First-principles data

potassium triiodide (space group Pnma)
functional: r2SCAN+rVV10
net magnetization: 0.0 μB per atom

K2PdP2 (space group Cmcm)
functional: DFT-r2SCAN
formation energy from the elements: -0.6 eV/atom

NbS$_{4}$ (space group Ibam)
functional: HSE06 with spin-orbit coupling
calculated band gap E$_{g}$: 1.8 eV

I$_{3}$TlV (space group P6$_{3}$/mmc)
functional: r2SCAN+rVV10
largest atom-resolved magnetic moment: 2.57 μ_B
saturation magnetisation μ_0M_s: 0.00 T
E(lowest non-FM order) − E(FM): -96 meV per magnetic atom

V4Zn5 (space group I4/mmm)
functional: DFT-r2SCAN
theoretical density: 7.13 g/cm3
cohesive energy per atom: 2.98 eV/atom
N(E$_{F}$): 0.55 per eV per atom

Ge$_{2}$Li$_{4}$PtZn (space group R3m)
functional: DFT-r2SCAN
volume per atom: 14 Å^3/atom

GaTeI (space group Pnma)
functional: r2SCAN+rVV10
formation energy from the elements: -0.5 eV/atom

LuPaO4 (space group I41/amd)
functional: DFT-HSE06
calculated band gap E$_{g}$: 4.3 eV